DFT results

## Ba$_4$BrHN$_2$ in R$\bar{3}$m, (11$\bar{2}$0) slab, 10.0 Å film
r2SCAN results
distance between the film's outermost nuclei: 9.131 Å
shortest distance between two atoms: 2.470 Å

## CdMgSe$_3$Zn in Imm2, Fe replacing Zn (Fe$_{\mathrm{Zn}}$), 1 in 5
MACE-MPA-0 (machine-learned potential) results
substitution energy: 1.59 eV

## Au$_6$Ba$_2$In$_3$Tl$_3$ in Pm
SevenNet-l3i5 (machine-learned potential) results
shear modulus (Hill average): 7.53 GPa
Young's modulus (Hill average): 21.19 GPa
highest zone-centre vibration of the computed cell: 109.7 cm⁻¹
energy of mixing from BaAu3In3 and BaAu3Tl3 in the Pmmn structure: 7.051 meV/atom
Poisson's ratio (Hill average): 0.407
longitudinal speed of sound in a polycrystal: 2.121 km/s

## TiSe$_2$ (titanium diselenide) in R$\bar{3}$m, 2D sheet, 2 layers
optB88-vdW results
cleavage energy: 0.33 J/m2

## Ru$_3$Ta$_5$ in P4/mmm
MACE-MPA-0 (machine-learned potential) results
remark: doubtful: the cell is unstable against strain in DFT
elastic constant C44: 85.22 GPa
Poisson's ratio (Hill average): 0.386
longitudinal speed of sound in a polycrystal: 4.752 km/s
transverse speed of sound in a polycrystal: 2.045 km/s
elastic Debye temperature: 270.6 K

## Nb$_3$Ta$_2$Te$_4$ in Cm
HSE06 results
volume: 21.4 Å³/atom

## Pd3AuTe8 in C2/m, Cu substituting for Au, 1 in 4
HISS results
density of states within about 0.4 eV of the Fermi level: 0.325 states/eV per atom

## LuPb$_2$ in I4/mmm, (100) slab, 11.5 Å film
vdW-DF2 results
work function: 3.40 eV

## CaNiIn2 in Cmcm
PBEsol results
formation energy: -0.41 eV/atom

## AgInHfS3 in Cmcm, (110) surface, 10.5 Å film
PBEsol results
ionization energy: 5.19 eV

## Ca4Sn3GeN8 in R-3m, In substituting for Sn, 1 in 6
LDA results
remark: doubtful
net spin moment of the cell: 0.351 μB
largest spin moment on one atom: 0.049 μB

## NTaW in P31m, S replacing N (S$_{\mathrm{N}}$) (site 2 of 2), 1 in 9
HSE06 results
substitution energy: 3.49 eV

## BeSeTe$_2$Zn$_2$ in P3m1, (11$\bar{2}$0) slab, 6.1 Å film
LDA results
ionization energy: 5.75 eV

## Cu$_5$Pd$_7$ in C2/m, (100) slab, 7.2 Å film
r2SCAN+SOC results
remark: doubtful: the cells may differ in a second way, such as a distortion that only some of them made, so their differences needn't come from the stated change
work function: 4.98 eV

## LiNbO$_2$ (lithium niobite) in P6$_3$/mmc, Ni replacing Li (Ni$_{\mathrm{Li}}$), 1 in 8
r2SCAN results
calculated widest gap near the Fermi level: 1.348 eV
calculated gap between filled and empty levels: 0.000 eV

## OVZr$_3$ in Cmcm
EV93 results
density of states within about 0.4 eV of the Fermi level: 0.822 states/eV per atom
spin polarisation near the Fermi level: -10.48 %
largest spin moment on one atom: 1.644 μB

## ScHf3Al8 in P3m1, neutral Al vacancy (site 3 of 4), 36-atom cell
r2SCAN results
density of states within about 0.4 eV of the Fermi level: 0.495 states/eV per atom

## GaMn$_2$ in I4/mmm
LDA results
calculated band gap: 0.00 eV
experiment: GaMn2 (tetragonal DO22, I4/mmm): band gap = 0 eV (a metal, no gap)

## C$_3$Cr$_2$La$_2$ in C2/m, Fe replacing Cr (Fe$_{\mathrm{Cr}}$), 1 in 8
mBEEF results
density of states within about 0.4 eV of the Fermi level: 0.661 states/eV per atom

## Br$_6$K$_2$Ru in C2/m, neutral Br-site vacancy (V$_{\mathrm{Br}}$) (2-fold site), 36-atom cell, from the pure elements
r2SCAN+rVV10 results
remark: doubtful: it includes the strain energy of another functional's geometry
formation energy: 1.71 eV

## BaRu2Sb2 in Fmmm
HSE06 results
calculated band gap: 0.00 eV

## Br$_2$ClTi in Ama2
r2SCAN+D3(BJ) results
net magnetic moment: 0.04 μB/atom

## GaPtSc$_4$Zn$_2$ in R$\bar{3}$m, neutral Zn on the Pt site (Zn$_{\mathrm{Pt}}$), 32-atom cell
r2SCAN results
mean outward shift of the defect site's first shell of neighbours: 0.030 Å
largest shift of a host atom: 0.052 Å

## β-cadmium oxalate, Si replacing C (Si$_{\mathrm{C}}$), 25% Si
r2SCAN results
calculated widest gap near the Fermi level: 2.876 eV
calculated gap between filled and empty levels: 2.876 eV